First-principles data

[rev-vdW-DF2//r2SCAN+rVV10] PH3 adsorbed on amorphous SiO2 with 4.1 F per nm², coverage 0.69 per nm², intact (remark: not checked against measurements; one small patch, and a learned potential made the glass; the surface is metastable, as it has a lower form): adsorbate binding energy Eb (more negative = stronger binding) = -0.26 eV